Simulation summary

We ran DFT-PBEsol on a single cobalt adatom at a close-packed step of Pd(100) (remark: the same calculation in r2SCAN+rVV10 missed its lab check on barriers) and found that its hopping activation energy on the upper side of the step, on the terrace is 1.073 eV, its Ed for hopping along the lower side of the step edge is 0.738 eV, its energy barrier for an adatom at the upper step edge to hop down to the lower terrace is 1.262 eV, its ΔEES for the hopping mechanism, ETS(descent) − ETS(terrace) is 0.270 eV, its energy barrier for an adatom at the upper step edge to descend by exchange with a step-edge atom is 0.393 eV and its Schwoebel barrier for exchange at the step edge (descent saddle less terrace saddle) is -0.598 eV.